Crystal; Space group; Method; Remark; Mean magnitude of the group velocity on the Fermi surface [10⁵ m/s]
LaY2Cu; P4mm, tetragonal; WC; doubtful; 2.655